Computed values

With PBEsol on HSE06 geometries, we obtain for Rh on Sn's site in rutile SnO2 (P42/mnm) (charge +1, spin 1, about D2h symmetry, nucleus: Sn with 6 O at 2.06 to 2.08 Å, 5.87 Å from the atom with the most spin, mean of 4 alike) a net spin on the atom (in its Voronoi cell) of 0.000 electrons.
With r2SCAN+rVV10, we obtain for a surface W atom (bonded to 10 W, and to C and Ni of the adsorbate; level with the adsorbate-free surface's top heavy atom; one of 2 alike) beside the adsorbed product of the step Ni(CO)4 → Ni(CO)3* + CO* on bare W(110) (coverage 0.88 per nm²) (remark: the product may have lower forms) a shortest bond length W-W of 2.70 Å, a longest bond length W-W of 3.19 Å, a bond length W-C (to the adsorbate) of 2.09 Å and a bond length W-Ni (to the adsorbate) of 2.61 Å.
Calculations on a Cl atom (bonded to Ge, and to Cu of the surface; one of 2 alike) of intact adsorbed GeCl2 on pristine copper (111) substrate (adsorption density 1.14 nm⁻²) with r2SCAN ΔSCF on r2SCAN+rVV10 geometries (remark: not checked against measurements; at best metastable, as a reacted form is lower) yield a core-level Cl 2p3/2 binding-energy shift (relative to Cl bonded to Ge in gaseous GeCl2, after adding the adsorbate-free surface's work function) of -2.42 eV, an initial-state part of the Cl 2p3/2 shift (relative to Cl bonded to Ge in gaseous GeCl2, after adding the adsorbate-free surface's work function) of 0.50 eV and a final-state (screening) part of the Cl 2p3/2 shift (relative to Cl bonded to Ge in gaseous GeCl2, after adding the adsorbate-free surface's work function) of -2.92 eV.
Calculations on an O atom (neighbours Zn at 1.94 Å (which has 4 O), Zn at 2.02 Å (4 O), In at 2.11 Å (5 O), In at 2.31 Å (5 O); 2.4 Å from the defect) at an O vacancy (charge +2; the missing O was bonded to 2 In and 2 Zn; nearest metals Zn at 2.3 Å, Zn at 2.4 Å, In at 2.4 Å, In at 2.7 Å and Zn at 2.9 Å) in non-crystalline In-Zn oxide of metal composition In:Zn = 1:5 with r²SCAN (remark: not checked against measurements; a learned potential made the glass; without the cell's charged background, about 0.2 eV higher per unit of positive charge; with the core hole its sign may differ) yield an initial-state O 1s binding-energy shift (relative to its element's mean in the defect-free film) of 0.57 eV and an initial-state O 1s binding-energy shift (relative to the same atom without the defect) of 0.78 eV.
Calculations on an O atom (bonded to 1 Ga and 3 Zn; 3.87 Å from the defect) at an O vacancy holding one H (charge +1; as H on metal; the missing O was bonded to 1 Ga and 3 Zn; nearest metals Zn at 1.7 Å, Zn at 2.0 Å, Ga at 2.1 Å, Zn at 2.9 Å and Ga at 3.4 Å) in non-crystalline Ga-Zn oxide of metal composition Ga:Zn = 1:1 with HSE06 on r2SCAN geometries (remark: such values missed their lab check; a learned potential made the glass) yield a quadrupole coupling C_Q of ¹⁷O of -4.28 MHz.
Calculations on an excess Re atom in non-crystalline Ir45Ta55 (relaxed from the largest voids, site-averaged) with r²SCAN (remark: this method missed its lab check; a learned potential made the glass; single hops understate the barrier to diffusion) yield a barrier of the easiest single hop of 1.58 eV.
With HSE06, we obtain for C_Al–La_Al in alpha-Al2O3 (R-3c) (charge 0, spin 1/2, about C1 symmetry, nucleus: C with 3 O at 1.34 to 1.42 Å, part of the defect and with the most spin) a principal ¹³C hyperfine value (smallest in size) of 602 MHz, a principal ¹³C hyperfine value (middle in size) of 603 MHz, a principal ¹³C hyperfine value (largest in size) of 825 MHz and a core-polarization part of the isotropic ¹³C hyperfine coupling of -71.7 MHz.
Calculations on H_i at the (110) twin boundary in MnP-type NiSi (Γ = 1/0.68 atoms/nm²) with r²SCAN (remark: not checked against measurements; the fracture surfaces are metastable) yield a Rice-Wang change in the work of separation per solute atom (negative if embrittling) (solute at its most stable site on either fracture surface) of -1.54 eV and a free-surface segregation energy from an interstitial site in bulk NiSi (negative if bound) (solute at its most stable site on either fracture surface) of -1.60 eV.
With RPBE ΔSCF on r2SCAN+rVV10 geometries, we obtain for a C atom (in C6H5S; bonded to H and 2 C, and to Ru of the surface; C-C 1.44 Å, C-surface Ru 2.18 Å; one of 2 alike) of reacted PhSH (split into C6H5S (on Ru) and H (on Ru)) on pristine ruthenium (0001) substrate (adsorption density 0.99 nm⁻²) (remark: not checked against measurements; other products may be lower) a core-level C 1s binding-energy shift (relative to C bonded to H and 2 C in gaseous PhSH, C-C 1.39 Å, the higher in binding energy of 2 such, after adding the adsorbate-free surface's work function) of -1.18 eV.
Calculations on the reaction SiCl2CH3* → SiClCH3* + Cl* on Sc/Si-terminated ScSi(010) (axes c < a < b) with harmonic transition-state theory on r2SCAN+rVV10//rev-vdW-DF2 (remark: the same calculation in rev-vdW-DF2 missed its lab check on barriers; no saddle was found on the path; a reactant or product has no intact minimum; further bonds break past the saddle) yield a log10 of the forward rate constant in s⁻¹ (200 °C) of 12.9, a log10 of the forward rate constant in s⁻¹ (300 °C) of 13.0 and a log10 of the forward rate constant in s⁻¹ (400 °C) of 13.1.
With r2SCAN-D4//ωB97X-D3(BJ), we obtain for gaseous Ni(OH)(iPr-amd)⁺ (quartet, cation of: (N,N'-diisopropylacetamidinato)(hydroxo)nickel) (remark: the doublet is spin-contaminated, so the true gap may differ much; a ground state's spin is unsure) an electronic energy of the doublet relative to the quartet of 0.15 eV.
With rev-vdW-DF2, we obtain for a 5-atom Sn cluster on monolayer 1T-PtSe2 (lowest form found, unreacted with the surface) (remark: the same calculation in r2SCAN+rVV10 missed its lab check; the program warned about an electronic state) a binding energy per atom against free atoms (positive if bound) of 2.73 eV.
With HSE06 on r2SCAN geometries, we obtain for an O atom (bonded to 3 Ga at 1.90 to 2.10 Å) in non-crystalline In-Ga oxide of metal composition In:Ga = 1:5 (pristine, quenched model 5) (remark: such values missed their lab check; a learned potential made the glass) a quadrupole coupling C_Q of ¹⁷O of -3.45 MHz.
With r2SCAN+rVV10, we obtain for HfO2 (Pbcn, SG 60) with titanium at 6.25% of cation sites (polar-phase (001) in-plane lattice, ε∥ = +1%, this phase in its lowest-energy epitaxial orientation, single quasirandom Hf30Ti2O64 supercell) a mean Bader charge of Ti of 2.38 e, a mean Bader charge of Hf of 2.75 e and a mean Bader charge of O of -1.36 e.
With HSE06 on r2SCAN geometries, we obtain for an In atom (bonded to 6 O; 3.31 Å from the defect) at interstitial H (charge -1; as a hydroxyl; nearest metals Zn at 2.2 Å, In at 2.3 Å, In at 2.4 Å, In at 2.6 Å and Zn at 2.7 Å) in non-crystalline In-Zn oxide of metal composition In:Zn = 2:1 (remark: such values missed their lab check, which had only other elements; a learned potential made the glass; it may ionize in a larger cell; metals trap two of the electrons, and in HSE06 such forms are almost never as stable as charge +1; includes a lasting rearrangement of the glass) a quadrupole coupling C_Q of ¹¹⁵In of -115 MHz.
With DD-PBE0 on HSE06 geometries, we obtain for Al_Ge–Ga_Ge in rutile GeO2 (charge -1, spin 1/2, about Cs symmetry, nucleus: Ge with 6 O at 1.83 to 1.95 Å, 1.95 Å from the atom with the most spin) a quadrupole coupling eQVzz/h of ⁷³Ge of 22.9 MHz and a net spin on the atom (in its Voronoi cell) of -0.008 electrons.
With r2SCAN+rVV10, we obtain for the etch step (*O)SiF3 + HF(g) + NH3(g) → *OH + NH3(g) + SiF4(g) (HF breaking the last Si-O back bond, with NH3 as the proton's relay; once the site has reacted with 2 HF) on amorphous SiO2 with 1.4 free OH per nm² (at the Si that starts bonded to F at 1.56, F at 1.57, F at 1.58 and O at 1.59 Å, whose 1.59 Å bond breaks, 1.45 nm² cell) (remark: not checked against measurements; one patch of a glass that a learned potential made; one site of one small amorphous model; the surface is metastable, as it has a lower form) a co-adsorption energy of both molecules before reaction (negative if bound) of -1.64 eV and a reaction energy (from the separated reactants to the separated products) of 0.04 eV.
Calculations on the band of the Hf-Cl stretch of Cl bonded to Hf (mixed with the antisymmetric Hf-O stretch of OH bonded to two Hf; 2 modes per cell) at the reacting site before the step O-HfCl3* + H2O → O-HfCl2(OH)* + HCl (earlier: HfCl4 binds at O-H and loses Cl as HCl) on amorphous HfO2 surface model (OH coverage = 6.7 nm⁻²) (in-plane cell area of 1.2 nm²) with PBEsol (remark: one small patch, and a learned potential made the glass) yield a mean length of the stretching bonds of 2.345 Å.
Calculations on the fragmentation of surface-bound Rh(CH2CHCH2)(CO)2 into surface-bound Rh(CH2CHCH2)(CO) and CO on the (111) face of rhodium initially covered by 7.9 CO/nm² (in-plane cell area 1.01 nm²) with optB88-vdW//rev-vdW-DF2 (remark: the same calculation in rev-vdW-DF2 missed its lab check on clean surfaces' barriers) yield an activation barrier from the adsorbed reactant of 0.36 eV, an energy of the transition state relative to the gas-phase reactant of -1.85 eV and an energy of the transition state less that on the clean surface, both relative to the gas of 1.14 eV.
Calculations on the point defect Pd_i in BN (F-43m) with DD-RSH-CAM (remark: a lower state may be missing; not converged with the cell's size; less sure for a partly filled d or f shell; this method missed its lab check) yield a transition level above valence band (+2/0) of 2.76 eV, a transition level below conduction band (+2/0) of 3.78 eV, a transition level above valence band (0/-2) of 5.32 eV and a transition level below conduction band (0/-2) of 1.22 eV.
With optB86b-vdW on r2SCAN geometries, we obtain for Fe hopping between interstitial positions in AlTi2N (P63/mmc) a magnetic moment of Fe (at the transition state) of 1.32 μB.
Calculations on Zr_Al–H_i in wurtzite AlN (P63mc) (charge +1, spin 1/2, about Cs symmetry, nucleus: Al with 4 N at 1.88 to 1.90 Å, 4.06 Å from the atom with the most spin) with DD-PBE0 on HSE06 geometries (remark: this charge is never the stable one) yield a quadrupole coupling eQVzz/h of ²⁷Al of 3.04 MHz and a net spin on the atom (in its Voronoi cell) of 0.009 electrons.
Calculations on an excess In atom in non-crystalline La2O3 (charge state 0, averaged over the lowest-energy site in each cell) with r2SCAN+rVV10 on r2SCAN geometries (remark: not checked against measurements; a learned potential made the glass; the glass settled further in some cells; charge or spin leaves the guest in some cells) yield a solution energy (against bulk In) of 0.23 eV and a solution energy (against a free In atom) of -2.42 eV.
With RPBE on r2SCAN geometries, we obtain for Rh migration by the vacancy mechanism in RuTi (Pm-3m) (starting from Rh on Ti's site and a vacancy of Ti, whose lowest pair has Rh moved to Ru's site) (remark: not checked against measurements; an upper bound; activation energies built on it missed their lab check) a migration barrier (in all three dimensions) of 2.36 eV and a top of the highest hop in which the guest moves (above the lowest guest-vacancy pair) of 0.97 eV.
Calculations on gaseous TiCl2(NH3) (name: amminedichlorotitanium) with G0W0@ωB97X-D3(BJ)//ωB97X-D3(BJ) (remark: not checked against measurements) yield a binding energy of occupied level 1 (counted from the highest, with levels of like energy grouped) of 7.1 eV, a binding energy of occupied level 2 (counted from the highest, with levels of like energy grouped) of 7.6 eV, a binding energy of occupied level 3 (counted from the highest, with levels of like energy grouped) of 11.1 eV, a binding energy of occupied level 4 (counted from the highest, with levels of like energy grouped) of 11.5 eV, a binding energy of occupied level 5 (counted from the highest, with levels of like energy grouped) of 12.3 eV and a binding energy of occupied level 6 (counted from the highest, with levels of like energy grouped) of 12.4 eV.
With r2SCAN+rVV10, we obtain for the reaction Ga(CH3)3(g) → Ga(CH3)2* + CH3* (dissociative adsorption; Ga(CH3)2 goes to the P atom and CH3 to the In atom) at two top atoms that face each other across a trough (bare In and bare P) on clean InP(110) (1.47 nm² cell) (remark: charges from the smooth valence density) a total Bader charge of the atoms that came from the gas (at the transition state) of -0.01 e and a total Bader charge of the atoms that came from the gas (with the products adsorbed) of 0.00 e.
With LC-ωPBE, we obtain for a Si dangling bond (backed by two Si and one O) near the interface of HfO2/SiO2 on Si(001) (model 2) (0.5 Å into the Si from interface 1, the upper (001) face of Si against SiO2, total charge 0, reaction: Si• + HF → Si-F + H) (remark: one path at one site in one model; the released atom ends up bonded, not free; an end point may not be fully relaxed; not checked against measurements) a reverse barrier of 3.42 eV.
Calculations on a Ti atom (bonded to 4 O, and to O of the surface) of intact adsorbed Ti(OiPr)4 on bare MgO(100) surface (adsorption density 0.57 nm⁻²) with r2SCAN ΔSCF on r2SCAN+rVV10 geometries (remark: not checked against measurements; less sure for a transition metal in a compound) yield an initial-state part of the Ti 2p3/2 shift (relative to Ti bonded to 4 O in gaseous Ti(OiPr)4) of 0.71 eV.
Calculations on a Zn atom (bonded to 4 O; 3.18 Å from the defect) at interstitial H (charge -1; as H on metal; nearest metals Zn at 1.6 Å, Zn at 1.7 Å, Zn at 3.2 Å, Zn at 3.2 Å and Zn at 3.2 Å) in non-crystalline In-Zn oxide of metal composition In:Zn = 1:2 with r²SCAN (remark: not checked against measurements; a learned potential made the glass; usually not the lowest form at this charge; without the cell's charged background, about 0.2 eV higher per unit of positive charge; with the core hole its sign may differ) yield an initial-state Zn 1s binding-energy shift (relative to its element's mean in the defect-free film) of -0.06 eV and an initial-state Zn 1s binding-energy shift (relative to the same atom without the defect) of -0.09 eV.
With HSE06-D3(BJ)//r2SCAN+rVV10, we obtain for the reaction SiH3CH3(g) → SiH2CH3* + H* (dissociative adsorption) at the two atoms of one dimer (bare Si and bare Si) on otherwise H-covered 3C-SiC(001)-2×1 (1.52 nm² cell) (remark: r2SCAN+rVV10 missed its lab check on barriers) an activation barrier (from the adsorbed state) of 0.17 eV, a transition-state energy (relative to the separated reactants) of -0.72 eV and a reverse barrier of 2.69 eV.
Calculations on the aqueous conversion of [CeF3(H2O)4] (distorted pentagonal bipyramidal, doublet) to [CeF3(H2O)2] (trigonal bipyramidal, doublet) (balanced by liquid water) with r2SCAN-D4/SMD//B3LYP-D4 with no outer waters (remark: not checked against measurements; Ce's f orbital was held fixed, which can move it by several kJ/mol) yield a standard Gibbs energy change at 25 °C of -2.1 kJ/mol.
Calculations on the recoil ejection of ZnF from the surface of rearranged amorphous InGaZnO4 with OH, then modified by adding 5.2 HF per nm² (outward-normal kick to the whole ZnF group incl. shared ligands, 3 Zn-O, 1 Zn-F and 1 F-Zn bonds to the surface, Zn 3.80 Å below the highest atom, 1.16 nm² cell, 0 K, one trajectory, 10.98 eV recoil, departing fragment = kicked atoms plus ligands that stayed on them, minus any that broke away) with r2SCAN molecular dynamics (remark: may be off, as the trajectory didn't conserve energy well; a learned potential made the glass) yield a kinetic energy of the departing fragment along the normal (at 10.3 fs) of 10.12 eV, a kinetic energy of the departing fragment along the normal (at 22.3 fs) of 8.14 eV, a kinetic energy of the departing fragment along the normal (at 34.3 fs) of 6.34 eV, a kinetic energy of the departing fragment along the normal (at 48.05 fs) of 4.90 eV, a kinetic energy of the departing fragment along the normal (at 64.29 fs) of 3.78 eV and a kinetic energy of the departing fragment along the normal (at 80.79 fs) of 3.04 eV.